According to B2GP-PLYP-D3(BJ)//ωB97X-D3(BJ), dissociative attachment of a free electron to an isolated ZrS molecule to form Zr⁻ and S (remark: not checked against measurements; a ground state's spin is unsure; an atom's spin-orbit lowering may be too small) has a thermochemical onset at 0 K of 5.46 eV.
According to r2SCAN with semicore states, an O atom (bonded to 1 In, 1 Ga and 1 Zn at 1.86 to 2.12 Å) in amorphous oxide with a metal composition of In:Ga:Zn = 2:2:1 (defect-free, melt-quenched sample 7) (remark: such values missed their lab check; a learned potential made the glass) has a C_Q(¹⁷O) of 4.06 MHz.